First-principles data

Task: estimate the r2SCAN+rVV10 result for Br₈Cs₃Na₃Pb (R-3m).
Answer: formation enthalpy -1.7 eV/atom

Task: estimate the r2SCAN+U result for LaNiO₄ (P-1).
Answer: max. atomic-sphere spin moment ms 0.92 Bohr magnetons

Task: estimate the r2SCAN meta-GGA result for Mg2Pd8Sb (C2/m).
Answer: L* 81, a* coordinate in CIELAB color space 0.00, b* 5 and chroma C* 5

Task: estimate the r2SCAN+U result for Cr₂NaO₈Th (I-4m2).
Answer: conduction-band effective mass along c 4.1 m_e